Simulation summary

Within ωB97M-V//ωB97X-D3(BJ), gaseous MoHF4 (name: tetrafluorohydridomolybdenum) is found to have a Mo 4d AO contribution to the excess-electron MO (optimized anion) of 76 %, a F 2p AO contribution to the excess-electron MO (optimized anion) of 20 %, a proportion of the added electron's orbital lying outside the occupied shells of the free atoms at the optimized anion geometry of 4 % and a root-mean-square (RMS) radius of the orbital occupied by the extra electron in the geometry-optimized anion of 1.2 Å.

gaseous MoCl5(NMe3) (name: pentachloro(trimethylamine)molybdenum) was studied in ωB97M-V//ωB97X-D3(BJ), where its Mo 4d AO contribution to the excess-electron MO (optimized anion) equals 66 %, its Cl 3p AO contribution to the excess-electron MO (optimized anion) equals 31 % and its root-mean-square (RMS) radius of the orbital occupied by the extra electron in the geometry-optimized anion equals 1.7 Å.

gaseous MoO2(NEtMe) (name: (ethylmethylamido)dioxomolybdenum) was studied in ωB97M-V//ωB97X-D3(BJ), where its Mo 4d AO contribution to the excess-electron MO (optimized anion) equals 63 %, its Mo 5s AO contribution to the excess-electron MO (optimized anion) equals 26 %, its O 2p AO contribution to the excess-electron MO (optimized anion) equals 8 % and its root-mean-square (RMS) radius of the orbital occupied by the extra electron in the geometry-optimized anion equals 1.6 Å.

gaseous MoO2Cl(OEt) (name: chloro(ethoxo)dioxomolybdenum) was studied in ωB97M-V//ωB97X-D3(BJ), where its Mo 4d AO contribution to the excess-electron MO (optimized anion) equals 62 %, its O 2p AO contribution to the excess-electron MO (optimized anion) equals 22 %, its Cl 3p AO contribution to the excess-electron MO (optimized anion) equals 8 %, its proportion of the added electron's orbital lying outside the occupied shells of the free atoms at the optimized anion geometry equals 6 % and its root-mean-square (RMS) radius of the orbital occupied by the extra electron in the geometry-optimized anion equals 1.6 Å.

gaseous MoOF4 (name: tetrafluorooxomolybdenum) was studied in ωB97M-V//ωB97X-D3(BJ), where its Mo 4d AO contribution to the excess-electron MO (optimized anion) equals 68 %, its F 2p AO contribution to the excess-electron MO (optimized anion) equals 25 %, its proportion of the added electron's orbital lying outside the occupied shells of the free atoms at the optimized anion geometry equals 6 % and its root-mean-square (RMS) radius of the orbital occupied by the extra electron in the geometry-optimized anion equals 1.3 Å.

gaseous Mo(EtCp)(CO)(NO) (name: carbonyl(ethylcyclopentadienyl)(nitrosyl)molybdenum) was studied in ωB97M-V//ωB97X-D3(BJ), where its Mo 4d AO contribution to the excess-electron MO (optimized anion) equals 59 %, its C 2p AO contribution to the excess-electron MO (optimized anion) equals 23 %, its O 2p AO contribution to the excess-electron MO (optimized anion) equals 14 % and its root-mean-square (RMS) radius of the orbital occupied by the extra electron in the geometry-optimized anion equals 1.7 Å.

Within ωB97M-V//ωB97X-D3(BJ), gaseous Mo(NMe2)3 (name: tris(dimethylamido)molybdenum) is found to have a Mo 4d AO contribution to the excess-electron MO (optimized anion) of 51 %, a Mo 5s AO contribution to the excess-electron MO (optimized anion) of 38 %, a proportion of the added electron's orbital lying outside the occupied shells of the free atoms at the optimized anion geometry of 4 % and a root-mean-square (RMS) radius of the orbital occupied by the extra electron in the geometry-optimized anion of 2.5 Å.

Within ωB97M-V//ωB97X-D3(BJ), gaseous MoMeCl5 (name: pentachloro(methyl)molybdenum) is found to have a Mo 4d AO contribution to the excess-electron MO (optimized anion) of 66 %, a Cl 3p AO contribution to the excess-electron MO (optimized anion) of 31 % and a root-mean-square (RMS) radius of the orbital occupied by the extra electron in the geometry-optimized anion of 1.7 Å.

Within ωB97M-V//ωB97X-D3(BJ), gaseous MoEtCl4 (name: tetrachloro(ethyl)molybdenum) is found to have a Mo 4d AO contribution to the excess-electron MO (optimized anion) of 68 %, a Cl 3p AO contribution to the excess-electron MO (optimized anion) of 28 % and a root-mean-square (RMS) radius of the orbital occupied by the extra electron in the geometry-optimized anion of 1.6 Å.

gaseous MoCl4(OEt) (name: tetrachloro(ethoxo)molybdenum) was studied in ωB97M-V//ωB97X-D3(BJ), where its Mo 4d AO contribution to the excess-electron MO (optimized anion) equals 66 %, its Cl 3p AO contribution to the excess-electron MO (optimized anion) equals 22 %, its O 2p AO contribution to the excess-electron MO (optimized anion) equals 6 %, its proportion of the added electron's orbital lying outside the occupied shells of the free atoms at the optimized anion geometry equals 4 % and its root-mean-square (RMS) radius of the orbital occupied by the extra electron in the geometry-optimized anion equals 1.6 Å.

gaseous MoCl(PMe3)2 (name: chlorobis(trimethylphosphine)molybdenum) was studied in ωB97M-V//ωB97X-D3(BJ), where its Mo 4d AO contribution to the excess-electron MO (optimized anion) equals 74 %, its P 3p AO contribution to the excess-electron MO (optimized anion) equals 8 %, its C 2p AO contribution to the excess-electron MO (optimized anion) equals 6 %, its proportion of the added electron's orbital lying outside the occupied shells of the free atoms at the optimized anion geometry equals 5 % and its root-mean-square (RMS) radius of the orbital occupied by the extra electron in the geometry-optimized anion equals 1.8 Å.

Within ωB97M-V//ωB97X-D3(BJ), gaseous MoCpBr2 (name: dibromo(cyclopentadienyl)molybdenum) is found to have a Mo 4d AO contribution to the excess-electron MO (optimized anion) of 77 %, a C 2p AO contribution to the excess-electron MO (optimized anion) of 12 %, a Mo 5s AO contribution to the excess-electron MO (optimized anion) of 8 % and a root-mean-square (RMS) radius of the orbital occupied by the extra electron in the geometry-optimized anion of 1.6 Å.

Within ωB97M-V//ωB97X-D3(BJ), gaseous Mo(EtCp)2 (name: bis(ethylcyclopentadienyl)molybdenum) is found to have a Mo 4d AO contribution to the excess-electron MO (optimized anion) of 73 %, a C 2p AO contribution to the excess-electron MO (optimized anion) of 25 % and a root-mean-square (RMS) radius of the orbital occupied by the extra electron in the geometry-optimized anion of 1.8 Å.